- rutile (TiO2), point defect Y(Ti), charge 0, spin 1/2, about C1 symmetry, nucleus: Ti with 6 O at 1.83 to 2.11 Å, 2.11 Å from the atom with the most spin: DD-PBE0 on HSE06 geometries (remark: the sign means little, as η is near 1) quadrupole coupling eQVzz/h of ⁴⁷Ti -18.0 MHz
- 4H-SiC, Ti(Si)–Si(C) pair, 4H polytype, charge +3, spin 1/2, on the quasi-cubic site of C and the quasi-cubic site of Si, about Cs symmetry, nucleus: Ti with 2 Si at 2.25 to 2.29 Å and 4 C at 2.33 to 2.63 Å, part of the defect and with the most spin: PBEsol on HSE06 geometries (remark: not checked against measurements; the ground state is unsure) quadrupole coupling eQVzz/h of ⁴⁷Ti -68.5 MHz
- tetragonal SrTiO3 [I4/mcm, #140], point defect Pt(Ti), charge -1, spin 1/2, about C1 symmetry, nucleus: Ti with 6 O at 1.79 to 2.03 Å, 3.93 Å from the atom with the most spin: PBEsol on HSE06 geometries (remark: not checked against measurements; some of the distortion may be the host's own) quadrupole coupling eQVzz/h of ⁴⁷Ti -24.9 MHz